CuC6O4N8H4 (P-1) by r2SCAN+rVV10 -> electrons per atom (filled shells, N 2p) 3.0, band centre from the valence band top (filled shells, N 2p) -4.54 eV, electrons per atom (filled shells, H 1s) 0.7, band centre from the valence band top (filled shells, H 1s) -6.17 eV
anti-ReO3-type Na3N by r2SCAN+rVV10 -> states at the Fermi level 0.11 per eV per atom
LaNiPt (P-6m2) by r²SCAN -> sizes of spin moments (with spin-orbit coupling, Ni) 0.54 μB, sizes of spin moments (with spin-orbit coupling, Pt) 0.15 μB
Na8As2S (C2/m) by HSE06 -> theoretical least direct gap 0.87 eV, theoretical band gap with spin-orbit coupling 0.81 eV
VCe8S17 (C2/m) by r²SCAN -> theoretical band gap 0.13 eV
AuPd2F8 (C2/m) by r²SCAN -> electrons per atom (filled shells, Pd 4d) 8.0, band centre from the valence band top (filled shells, Pd 4d) -2.95 eV, electrons per atom (filled shells, Au 5d) 9.0, band centre from the valence band top (filled shells, Au 5d) -2.55 eV, electrons per atom (filled shells, F 2p) 5.5, band centre from the valence band top (filled shells, F 2p) -4.10 eV
TiUK2Se4 (P2/m) by r2SCAN+rVV10 -> field gradient Vzz (Ti) -3.60 ×10²¹ V/m², field gradient's asymmetry (Ti) 0.50, quadrupole coupling size (Ti) 21.5 MHz, highest NQR line (Ti) 4.49 MHz
AlAg2SrSe4 (I222) by r2SCAN+rVV10 -> resistivity times mean free path along worst axis 50.3 ×10⁻¹⁶ Ω m²
GaYCa2O (P4/mmm) by r²SCAN -> electrons per atom (filled shells, Y 4d) 1.9, band centre from the Fermi level (filled shells, Y 4d) -2.34 eV, electrons per atom (filled shells, Ga 4s) 1.4, band centre from the Fermi level (filled shells, Ga 4s) -5.91 eV, electrons per atom (filled shells, Ga 4p) 3.3, band centre from the Fermi level (filled shells, Ga 4p) -1.34 eV
Cu4MgLa2Si3 (P-4m2) by r²SCAN -> states at the Fermi level 0.42 per eV per atom
MgAg9Zn2 (P4/mmm) by r²SCAN -> states at the Fermi level per eV per atom of its element (Ag 4d) 0.042, states at the Fermi level per eV per atom of its element (Zn 3d) 0.004
Ta2MnSe5 (Cmcm) by r2SCAN+rVV10 -> field gradient Vzz (Mn) -2.38 ×10²¹ V/m², field gradient's asymmetry (Mn) 0.83, quadrupole coupling size (Mn) 19.0 MHz, highest NQR line (Mn) 5.16 MHz, field gradient Vzz (Ta) -13.3 ×10²¹ V/m², field gradient's asymmetry (Ta) 0.18